{"formula": "Mo₄S₃Se₄Te", "sg": "P3m1", "xc": "r2SCAN+D3(BJ)", "crystallographic density Dx [g/cm^3]": 6.390, "average distance from each atom to its closest neighbor [Å]": 2.494, "lattice parameter a [Å]": 3.277, "lattice constant c [Å]": 25.81, "mean bond length between the Mo site and its 6 nearest neighbours [Å]": 2.506}
{"formula": "SbMnO₃", "sg": "P6₃/mmc", "xc": "DFT-r2SCAN", "density of electronic states g(E) within roughly 0.2 eV on either side of the Fermi level [states/eV per atom]": 0.095, "spin polarization near the Fermi level [%]": 96.90, "largest single-site spin moment (m_max) [μB]": 3.752}
{"formula": "Ge3Si3N8", "sg": "P-6", "case": "-2.25% biaxial strain in the (0001) plane", "xc": "DFT-PBEsol", "computed bandgap energy [eV]": 3.3}
{"formula": "HfNbN₂ (hafnium niobium nitride)", "sg": "P6̄m2", "case": "on the lattice of HfMoN2", "xc": "rev-vdW-DF2", "density of electronic states g(E) within roughly 0.2 eV on either side of the Fermi level [states/eV per atom]": 0.483, "average band velocity magnitude at EF [10⁵ m/s]": 5.588}
{"formula": "NbVO₅ (niobium vanadium oxide)", "sg": "Pmn2₁", "case": "-2% uniaxial strain along [010]", "xc": "DFT-r2SCAN", "tension-positive uniaxial stress [GPa]": -3.152}
{"formula": "Ti₆GaAlC₂ (titanium gallium aluminum carbide)", "sg": "P4/mmm", "xc": "PET-OMat-S (machine-learned potential)", "compression modulus [GPa]": 150}
{"formula": "CuAsTe₂", "sg": "R3̄m", "xc": "DFT-r2SCAN", "density of electronic states g(E) within roughly 0.2 eV on either side of the Fermi level [states/eV per atom]": 0.336}
{"formula": "PtIrSi", "sg": "F-43m", "xc": "DFT-PBEsol", "mean atomic volume [Å^3/atom]": 15}